Q: What does r2SCAN+rVV10 and r2SCAN give for In2TeS2 (space group I41md) (remark: signs depend on the cell's orientation)?
A: The piezoelectric modulus e15 is -0.11 C m⁻², the piezoelectric modulus e31 is -0.14 C m⁻² and the piezoelectric modulus e33 is 0.20 C m⁻².

Task: estimate the r2SCAN+U and HSE06 result for MgMn4O8 (space group Pc) (remark: signs depend on the cell's orientation).
Answer: piezoelectric modulus e31 0.14 C m⁻², piezoelectric modulus e32 -0.11 C m⁻², piezoelectric modulus e33 -0.01 C m⁻² and piezoelectric modulus e35 0.03 C m⁻²

Q: What does r2SCAN give for cesium cadmium orthophosphate (space group P21) (remark: signs depend on the cell's orientation)?
A: The piezoelectric modulus e14 is 0.02 C m⁻², the piezoelectric modulus e16 is 0.15 C m⁻², the piezoelectric modulus e21 is 0.10 C m⁻², the piezoelectric modulus e22 is -0.27 C m⁻², the piezoelectric modulus e23 is 0.03 C m⁻² and the piezoelectric modulus e25 is -0.01 C m⁻².

Task: estimate the r2SCAN result for BaSc2O(BO3)2 (space group R32) (remark: signs depend on the cell's orientation).
Answer: piezoelectric modulus e11 0.29 C m⁻² and piezoelectric modulus e14 -0.09 C m⁻²

Task: estimate the r2SCAN+rVV10 and r2SCAN result for Zn3Al2Te6 (space group R3) (remark: signs depend on the cell's orientation).
Answer: piezoelectric modulus e11 0.05 C m⁻², piezoelectric modulus e14 0.02 C m⁻², piezoelectric modulus e15 -0.04 C m⁻², piezoelectric modulus e22 0.00 C m⁻², piezoelectric modulus e31 -0.06 C m⁻² and piezoelectric modulus e33 -0.06 C m⁻²

Task: estimate the r2SCAN result for magnesium ditantalate (space group Pmn21) (remark: signs depend on the cell's orientation).
Answer: piezoelectric modulus e15 -2.26 C m⁻², piezoelectric modulus e24 -4.27 C m⁻², piezoelectric modulus e31 0.16 C m⁻², piezoelectric modulus e32 -0.24 C m⁻² and piezoelectric modulus e33 0.09 C m⁻²

Task: estimate the r2SCAN+rVV10 and r2SCAN result for Sr2MgAsP (space group Cmc21) (remark: signs depend on the cell's orientation).
Answer: piezoelectric modulus e15 0.01 C m⁻², piezoelectric modulus e24 -0.35 C m⁻², piezoelectric modulus e31 0.14 C m⁻², piezoelectric modulus e32 -0.37 C m⁻² and piezoelectric modulus e33 0.31 C m⁻²

Task: estimate the r2SCAN+rVV10 and r2SCAN result for ZnBeTe2 (space group P-4m2) (remark: signs depend on the cell's orientation).
Answer: piezoelectric modulus e15 0.12 C m⁻² and piezoelectric modulus e31 0.10 C m⁻²

Task: estimate the r2SCAN+rVV10 and r2SCAN result for BaSiAs2 (space group I-42d) (remark: signs depend on the cell's orientation).
Answer: piezoelectric modulus e14 0.14 C m⁻² and piezoelectric modulus e36 0.65 C m⁻²

Q: What does r2SCAN+U and HSE06 give for Mn2CrTaO6 (space group R3) (remark: signs depend on the cell's orientation)?
A: The piezoelectric modulus e11 is -0.02 C m⁻², the piezoelectric modulus e14 is -0.01 C m⁻², the piezoelectric modulus e15 is 0.12 C m⁻², the piezoelectric modulus e22 is 0.04 C m⁻², the piezoelectric modulus e31 is -0.16 C m⁻² and the piezoelectric modulus e33 is 1.75 C m⁻².

Q: What does r2SCAN give for Bi5CuS8 (space group C2) (remark: signs depend on the cell's orientation)?
A: The piezoelectric modulus e14 is -0.03 C m⁻², the piezoelectric modulus e16 is 0.34 C m⁻², the piezoelectric modulus e21 is 0.58 C m⁻², the piezoelectric modulus e22 is 3.69 C m⁻², the piezoelectric modulus e23 is 1.54 C m⁻² and the piezoelectric modulus e25 is -0.03 C m⁻².

Q: What does r2SCAN give for Sc2WO6 (space group P321) (remark: signs depend on the cell's orientation)?
A: The piezoelectric modulus e11 is 0.29 C m⁻² and the piezoelectric modulus e14 is -0.88 C m⁻².

Task: estimate the r2SCAN result for In3PO4 (space group P63) (remark: signs depend on the cell's orientation).
Answer: piezoelectric modulus e14 -0.06 C m⁻², piezoelectric modulus e15 -0.02 C m⁻², piezoelectric modulus e31 -0.03 C m⁻² and piezoelectric modulus e33 0.12 C m⁻²

Q: What does r2SCAN give for barium sulphite (space group Pm) (remark: signs depend on the cell's orientation)?
A: The piezoelectric modulus e11 is -0.07 C m⁻², the piezoelectric modulus e12 is -0.09 C m⁻², the piezoelectric modulus e13 is 0.06 C m⁻², the piezoelectric modulus e15 is 0.15 C m⁻², the piezoelectric modulus e24 is 0.05 C m⁻² and the piezoelectric modulus e26 is -0.13 C m⁻².

Q: What does r2SCAN give for BaAu2F8 (space group I-4) (remark: signs depend on the cell's orientation)?
A: The piezoelectric modulus e14 is -0.13 C m⁻², the piezoelectric modulus e15 is -0.01 C m⁻², the piezoelectric modulus e31 is -0.01 C m⁻² and the piezoelectric modulus e36 is -0.28 C m⁻².

Task: estimate the r2SCAN result for AgCd2AlS4 (space group I-42m) (remark: signs depend on the cell's orientation).
Answer: piezoelectric modulus e14 -0.36 C m⁻² and piezoelectric modulus e36 -0.23 C m⁻²

Task: estimate the r2SCAN result for TeOF2 (space group P21) (remark: signs depend on the cell's orientation).
Answer: piezoelectric modulus e34 0.24 C m⁻² and piezoelectric modulus e36 -0.05 C m⁻²

Task: estimate the r2SCAN+rVV10 and r2SCAN result for ZnIn2TeS3 (space group P1) (remark: signs depend on the cell's orientation).
Answer: piezoelectric modulus e21 -0.08 C m⁻², piezoelectric modulus e22 -0.07 C m⁻², piezoelectric modulus e23 -0.06 C m⁻², piezoelectric modulus e24 0.11 C m⁻², piezoelectric modulus e25 0.20 C m⁻² and piezoelectric modulus e26 -0.02 C m⁻²

Task: estimate the r2SCAN result for lanthanum dititanate (space group P21) (remark: signs depend on the cell's orientation).
Answer: piezoelectric modulus e34 -0.16 C m⁻² and piezoelectric modulus e36 -0.07 C m⁻²

Task: estimate the r2SCAN+rVV10 and r2SCAN result for In3AsSe2S (space group Pmn21) (remark: signs depend on the cell's orientation).
Answer: piezoelectric modulus e15 -0.16 C m⁻², piezoelectric modulus e24 -0.29 C m⁻², piezoelectric modulus e31 0.08 C m⁻², piezoelectric modulus e32 -0.15 C m⁻² and piezoelectric modulus e33 0.01 C m⁻²

Task: estimate the r2SCAN+rVV10 and r2SCAN result for chalcopyrite MgSnAs2 (space group I-42d) (remark: signs depend on the cell's orientation).
Answer: piezoelectric modulus e14 0.09 C m⁻² and piezoelectric modulus e36 0.05 C m⁻²

Task: estimate the r2SCAN+rVV10 and r2SCAN result for AgMgGaSe3 (space group Cm) (remark: signs depend on the cell's orientation).
Answer: piezoelectric modulus e31 0.11 C m⁻², piezoelectric modulus e32 -0.11 C m⁻², piezoelectric modulus e33 0.06 C m⁻² and piezoelectric modulus e35 0.09 C m⁻²

Q: What does r2SCAN give for kappa-aluminum(III) oxide (remark: signs depend on the cell's orientation)?
A: The piezoelectric modulus e15 is 0.37 C m⁻², the piezoelectric modulus e24 is 0.07 C m⁻², the piezoelectric modulus e31 is -0.01 C m⁻², the piezoelectric modulus e32 is -0.35 C m⁻² and the piezoelectric modulus e33 is 0.96 C m⁻².

Q: What does r2SCAN give for β-silver vanadium trioxide (space group Cm) (remark: signs depend on the cell's orientation)?
A: The piezoelectric modulus e31 is 0.00 C m⁻², the piezoelectric modulus e32 is 0.02 C m⁻², the piezoelectric modulus e33 is -0.06 C m⁻² and the piezoelectric modulus e35 is 0.01 C m⁻².